Calculated properties

Q: What does r2SCAN+rVV10 give for fcc Au(111) with a Chevrel-phase Mo3Te4(10-11) overlayer, fit 2?
A: The work of separation is 1.07 J/m², the shortest distance across is 2.70 Å and the contact potential is -0.284 eV.

Task: estimate the r2SCAN+rVV10 result for a TiAl(101) coating on TiAl-terminated antiperovskite-type Ti3AlN(111).
Answer: work of separation 4.19 J/m², work of adhesion (at most twice the metal's surface energy) 4.09 J/m², contact angle 0 degrees and spacing 2.26 Å

Q: What does r2SCAN+rVV10 give for cubic MgSe(100) with a fcc Cu(100) overlayer (remark: this method failed a lab check: work of separation)?
A: The work of separation is 1.03 J/m².

Q: What does r2SCAN+rVV10 give for rhombohedral Al2O3(01-12) with a tetragonal TaO2(100) overlayer, fit 2 (remark: this method failed a lab check: work of separation)?
A: The work of separation is 1.69 J/m².

Task: estimate the r2SCAN+rVV10 result for P4/nmm LaOCl(001) on Fm-3m BaO(100).
Answer: work of separation 0.326 J/m², shortest distance across 3.30 Å and interface dipole 0.161 eV

Q: What does r2SCAN+rVV10 give for fcc Au(111) with an orthorhombic Zr3AlN(001) overlayer?
A: The work of separation is 3.30 J/m², the shortest distance across is 2.44 Å and the contact potential is -1.35 eV.

Task: estimate the r2SCAN+rVV10 result for cubic GaSb(110) with a cubic Dy2O3(110) overlayer.
Answer: work of separation 0.579 J/m², shortest distance across 1.88 Å and interface dipole -1.32 eV

Q: What does r2SCAN+rVV10 give for trigonal Te(10-10) with a cubic Fe(110) overlayer (remark: this method failed a lab check: work of separation)?
A: The work of separation is 2.31 J/m².

Q: What does r2SCAN+rVV10 give for tetragonal BaTiO3(110) with a zircon-type NbBO4(100) overlayer?
A: The work of separation is 2.00 J/m², the shortest distance across is 1.95 Å and the interface dipole is 1.80 eV.

Q: What does r2SCAN+rVV10 give for cubic TiNiSn(110) with a bcc Nb(110) overlayer (remark: this method failed a lab check: work of separation)?
A: The work of separation is 3.76 J/m².

Task: estimate the r2SCAN+rVV10 result for P6/mmm YSi2(10-10) on Ia-3 Mg3P2(110), fit 2 (remark: this method failed a lab check: work of separation).
Answer: work of separation 0.955 J/m²

Task: estimate the r2SCAN+rVV10 result for trigonal CaMg2Sb2(0001) with an α-Pt2Si(101) overlayer (remark: this method failed a lab check: work of separation).
Answer: work of separation 1.60 J/m²